Within PBEsol on HSE06 geometries, Ir on Al's site in wurtzite AlN (space group P63mc) (charge 0, spin 1, about C3v symmetry) is found to have a net spin on all the Al atoms of 0.19 electrons, a net spin on all the Ir atoms of 1.08 electrons and a net spin on all the N atoms of 0.73 electrons.
Within r²SCAN on HSE06 geometries, Sc on Al's site in alpha-Al2O3 (space group R-3c) (charge -1, spin 1/2, about C1 symmetry) is found to have a net spin on all the Al atoms of 0.07 electrons, a net spin on all the O atoms of 0.26 electrons and a net spin on all the Sc atoms of 0.66 electrons.